DFT results

Compound & Space group & System & Method & Remark & Result & measured \\
\hline
EuPRu2Si & I4mm, tetragonal & - & PET-OMat-S (machine-learned potential) & - & wavenumber of the lowest-lying optical phonon at the Brillouin zone centre (negative if imaginary) 106.2 cm-1 & - \\
ordered Sn0.5Ge0.5 & Amm2, orthorhombic & -1.5% uniaxial deformation along [100] & LDA & doubtful & energy difference ΔE with respect to the unstrained lattice 1.639 meV per atom & - \\
HfSnTe6Zr & P3m1, trigonal & +1.6% (11-20) biaxial strain, out-of-plane dimension fixed & HSE06 & - & DOS within ~0.2 eV of E_F 0.098 states/eV per atom & - \\
MgTe2Zr & P6_3/mmc, hexagonal & - & r2SCAN & - & harmonic average of the effective mass of holes over crystal directions 0.684 m0 & - \\
Mo8Cr & I4/mmm & +1% biaxial strain in the (001) plane & r2SCAN & - & a-axis length 9.450 angstrom; cell parameter along the c axis 3.106 angstrom; ρ 9.813 g/cc; nearest-neighbor distance averaged over all atoms 2.691 angstrom; shortest Mo nearest-neighbour distance 2.681 angstrom; d_max from Mo to its first coordination shell 3.180 angstrom & - \\
CoCl3 (cobalt(III) chloride) & R-3, rhombohedral & - & vdW-DF2 & - & volume per atom 22.2 Å³ per atom & - \\
NaFeH3 & P63/mmc & spins parallel & PBEsol & - & volume per atom 9.9 Å³ per atom & - \\
C4H4GaI3N2 & P-1, triclinic & (001)-plane biaxial strain: +0.8% & r2SCAN+D3(BJ) & - & d_max from H to its first coordination shell 1.083 angstrom; perpendicular strain ε_⊥ along the (001) normal -0.439 % & - \\
SrSnHf2O6 & R3 & - & r2SCAN & - & θ_D from elastic constants 304.3 K & - \\
Ge3Pb & P-4m2, tetragonal & +1% (110) biaxial strain, out-of-plane dimension fixed & MGGAC & - & DOS within ~0.2 eV of E_F 0.024 states/eV per atom & - \\
WRu2Pt & Amm2 & - & PET-MAD-S 1.6 (machine-learned potential) & - & wavenumber of the lowest-lying optical phonon at the Brillouin zone centre (negative if imaginary) 101.2 cm-1 & - \\
AgEuFTe & P4/nmm, tetragonal & +1.5% uniaxial deformation along [110] & HSE06 & - & maximum atom-resolved spin moment 6.724 μB & - \\
BiO6Pb2Ta & C2/m, monoclinic & (100)-plane biaxial strain: -3% & GLLB-SC & - & calculated minimum vertical band gap 3.873 eV & - \\
CaMnO8STe & P3m1, trigonal & in the unit cell of CaMgTeSO8 & PBEsol & - & calculated band-gap energy 0.60 eV & - \\
ordered Hg0.2Cd0.8Te & R3m, rhombohedral & - & LDA & doubtful: the gap is so narrow that the bands may be inverted & average electron effective mass 0.03 m0 & - \\
L21 Co2FeGa & - & - & PBEsol & - & ρ 9.043 g/cc; nearest-neighbor distance averaged over all atoms 2.439 angstrom; a-axis length 5.634 angstrom; avg. NN distance at the Co site (12 neighbors) 2.565 angstrom & a = 5.737 Å (L2_1) \\
Mg2O4SnZn & P2/m, monoclinic & at 16 gigapascals & r2SCAN & doubtful: the gap is so narrow that the bands may be inverted & harmonic average of the effective mass of holes over crystal directions 0.754 m0 & - \\
Au4BaSi4Sr3 & C2/m, monoclinic & - & PBEsol & - & DOS within ~0.4 eV of E_F 0.632 states/eV per atom & - \\
ordered MnSe0.5Te0.5 & P3m1, trigonal & - & MACE-MPA-0 (machine-learned potential) & not the ground state & c44 11.16 GPa; isotropic Poisson ratio (VRH) 0.341; longitudinal acoustic velocity (polycrystalline average) 3.582 km s⁻¹; v_t (polycrystal) 1.760 km s⁻¹; θ_D from elastic constants 190.1 K & - \\
Ta3ReS6Se2 & Imm2 & +1.5% biaxial strain in the (010) plane & r2SCAN & - & DOS within ~0.4 eV of E_F 0.357 states/eV per atom & - \\
VWRh10 & Imm2 & - & PBEsol & - & DOS within ~0.4 eV of E_F 1.071 states/eV per atom & - \\
Sn3Ge12Pb & P3m1 & -0.5% uniaxial strain along [11-20] & PET-OMat-S (machine-learned potential) & - & volume per atom 27.4 Å³ per atom & - \\
GaN3SiSn & Cc, monoclinic & - & MACE-MPA-0 (machine-learned potential) & - & VRH shear modulus G 63.24 GPa; isotropic Young's modulus in the Voigt–Reuss–Hill (VRH) scheme 159.1 GPa; isotropic Poisson ratio (VRH) 0.258; longitudinal acoustic velocity (polycrystalline average) 5.974 km s⁻¹; v_t (polycrystal) 3.410 km s⁻¹; θ_D from elastic constants 477.9 K & - \\
Ni2N (dinickel nitride) & P4_2/mnm, tetragonal & - & LDA (VWN) & - & DOS within ~0.2 eV of E_F 1.088 states/eV per atom & - \\
K2S4SrZn2 & C2/m, monoclinic & - & MVS & - & harmonic average of the effective mass of holes over crystal directions 0.948 m0 & - \\
ilmenite-type lithium niobate & - & uniaxial strain ∥ [1-100]: +2.25%, transverse dimensions constant & PBEsol & doubtful & harmonic average of the effective mass of holes over crystal directions 1.766 m0 & - \\
Y2ScGaN4 & C2 & - & LMBJ & - & average electron effective mass 0.38 m0 & - \\
C7H5Br2NO2 & P-1, triclinic & +1% uniaxial deformation along [010] & rVV10 & - & harmonic average of the effective mass of holes over crystal directions 2.815 m0; energy difference ΔE with respect to the unstrained lattice 0.123 meV per atom; axial stress under uniaxial loading (tensile positive) 0.289 GPa & - \\
BrCsF2 & P6_3/mmc, hexagonal & in the unit cell of CsIF2 & HSE06+BSE & - & binding energy of the first direct exciton 4.229 eV; energy of the first bright exciton 2.929 eV & - \\
CoFeNi4 & Pmmm, orthorhombic & - & PBEsol+DMFT & - & largest long-lived d-shell local moment in the paramagnetic state 2.259 μB; highest instantaneous on-site magnetic moment of the d electrons 2.595 μB & - \\
zinc gallate spinel & - & +1.6% uniaxial deformation along [001] & GLLB-SC & doubtful & harmonic average of the effective mass of holes over crystal directions 1.823 m0 & - \\
Au7NiPd & P-31m, trigonal & - & PET-OMat-S (machine-learned potential) & - & VRH shear modulus G 20.85 GPa; isotropic Young's modulus in the Voigt–Reuss–Hill (VRH) scheme 59.66 GPa; c11 172.0 GPa; c12 126.8 GPa; c13 125.9 GPa; c33 189.3 GPa & - \\